First-principles data

| Compound | Symmetry | Functional | Result |
|---|---|---|---|
| monoclinic CsAgCdCl₄ | P2₁/m, #11 | r2SCAN+rVV10 | nearest neighbours (Cd–Cl) 2.42 Å; nearest neighbours (Ag–Cl) 2.57 Å; nearest neighbours (Cs–Cl) 3.37 Å |
| tetragonal La₂RhIr₃Si₄ | P4̄m2, #115 | DFT-r2SCAN | states at Fermi level with spin-orbit coupling 0.48 per eV per atom; cohesive energy with spin-orbit coupling 6.18 eV/atom |
| tetragonal BaRhPtIn₂ | P4/nmm, #129 | DFT-r2SCAN | width of hyperbolic range 0.00 eV; mean interband ε2 from 800 to 2500 nm 35 |
| rhombohedral Ba₂AsI | R3̄m, #166 | r2SCAN+rVV10 | electrons per atom (filled shells, I 5p) 5.7; band centre from the valence band top (filled shells, I 5p) -3.53 eV |
| CaU2O6 | Immm | r2SCAN+U | electrons per atom (filled shells, U 6d) 1.5; band centre from the valence band top (filled shells, U 6d) -4.52 eV; electrons per atom (filled shells, U 5f) 2.5; band centre from the valence band top (filled shells, U 5f) -1.90 eV; electrons per atom (filled shells, O 2p) 4.7; band centre from the valence band top (filled shells, O 2p) -3.27 eV |
| orthorhombic CrFe₅Ir₆ | Immm, #71 | DFT-r2SCAN | states at Fermi level with spin-orbit coupling 0.46 per eV per atom; cohesive energy with spin-orbit coupling 5.58 eV/atom |
| trigonal VWC | P3m1, #156 | DFT-r2SCAN | states at the Fermi level 0.45 per eV per atom |
| Cs2TiI5 | I4mm | r2SCAN+U+rVV10 | electrons per atom (filled shells, Cs 5p) 6.0; band centre from the valence band top (filled shells, Cs 5p) -7.87 eV; electrons per atom (filled shells, Ti 3d) 2.6; band centre from the valence band top (filled shells, Ti 3d) -1.55 eV; electrons per atom (filled shells, I 5p) 5.5; band centre from the valence band top (filled shells, I 5p) -1.79 eV |
| orthorhombic La₂Pt₄Ga₅ | Fmmm, #69 | DFT-r2SCAN | reflectance (450 nm) 44 %; reflectance (550 nm) 51 %; reflectance (633 nm) 49 %; reflectance (650 nm) 48 % |
| rhombohedral Mg₂Mn₃O₈ | R3̄m, #166 | r2SCAN+U | mean Bader basin volume (Mg) 5.0 Å³; mean Bader basin volume (Mn) 6.6 Å³; mean Bader basin volume (O) 12.8 Å³ |
| orthorhombic La₄AgSnO | Cmcm, #63 | DFT-r2SCAN | field gradient Vzz (Ag) 12.3 ×10²¹ V/m²; field gradient's asymmetry (Ag) 0.08; field gradient Vzz (Sn) -7.28 ×10²¹ V/m²; field gradient's asymmetry (Sn) 0.43; field gradient Vzz (O) 3.93 ×10²¹ V/m²; field gradient's asymmetry (O) 0.02 |
| cubic K₂UPuO₆ | Fm3̄m, #225 | DFT-r2SCAN | magnetisation 0.29 T |
| V4CrCo | P4/mmm | DFT-r2SCAN | quadrupole coupling size (Co) 30.7 MHz; highest NQR line (Co) 6.58 MHz |
| tetragonal VNiPt₂ | I4/mmm, #139 | DFT-r2SCAN | mean Bader basin volume (V) 9.0 Å³; mean Bader basin volume (Ni) 10.7 Å³; mean Bader basin volume (Pt) 17.1 Å³ |
| tetragonal LaPtCuGa₂ | P4/nmm, #129 | DFT-r2SCAN | absorption of a small sphere in water (400 to 700 nm) 21 μm²/μm³; absorption of a small sphere in water (700 to 1350 nm) 5.6 μm²/μm³ |
| K2Pd2NpSe4 | C2/m | r2SCAN+rVV10 | electrons per atom (filled shells, K 3p) 6.0; band centre from the Fermi level (filled shells, K 3p) -14.18 eV; electrons per atom (filled shells, Pd 4d) 9.2; band centre from the Fermi level (filled shells, Pd 4d) -2.56 eV; electrons per atom (filled shells, Np 6d) 2.4; electrons per atom (filled shells, Np 5f) 4.0 |
| RbAcW2O8 | C2/m | DFT-r2SCAN | electrons per atom (filled shells, Rb 4p) 6.0; band centre from the valence band top (filled shells, Rb 4p) -8.46 eV; electrons per atom (filled shells, Ac 6d) 1.0; band centre from the valence band top (filled shells, Ac 6d) -2.84 eV; electrons per atom (filled shells, Ac 5f) 0.4; band centre from the valence band top (filled shells, Ac 5f) -2.17 eV |
| rhombohedral Pb₂AsAt | R3̄m, #166 | r2SCAN+rVV10 | field gradient Vzz (Pb) 6.58 ×10²¹ V/m²; field gradient's asymmetry (Pb) 0.00; field gradient Vzz (As) -4.70 ×10²¹ V/m²; field gradient's asymmetry (As) 0.00; quadrupole coupling size (As) 35.3 MHz; highest NQR line (As) 17.7 MHz |
| Zn3AsAt3 | Pm | r2SCAN+rVV10 | mean Bader basin volume (Zn) 17.4 Å³; mean Bader basin volume (As) 31.0 Å³; mean Bader basin volume (At) 47.2 Å³ |
| monoclinic Ra₃Y₂Cu₂PtO₁₀ | C2/m, #12 | DFT-r2SCAN | sizes of spin moments (with spin-orbit coupling, Cu) 0.61 μB |
| Ni12GaAs3 | P4/mmm | DFT-r2SCAN | colour CIELAB (L*) 85; colour CIELAB (a*) -1; colour CIELAB (b*) 10; colour CIELAB (C*) 10 |
| orthorhombic Sc₃TiP₄ | Cmmm, #65 | DFT-r2SCAN | calculated band gap 0.00 eV |
| MnGe2 | C2/m | DFT-r2SCAN | volume 16.2 Å³/atom |
| rhombohedral Rb₃La₃CeS₈ | R3̄m, #166 | r2SCAN+rVV10 | distance to the next valence band 0.00 eV |